CaMgSi (space group P21/m) by r2SCAN -> formation energy per atom -0.49 eV/atom
Na2Ca3Cl8 (space group C2/m) by r2SCAN+rVV10 -> calculated E<sub>gap</sub> 6.13 eV
SrAu2Al (space group Pnma) by r2SCAN -> spectral extent of optical hyperbolicity 0.00 eV, average interband ε₂ between 800 and 2500 nm 43
Au<sub>2</sub>RhLa<sub>5</sub> (space group Pbam) by r2SCAN -> D(E<sub>F</sub>) 1.01 per eV per atom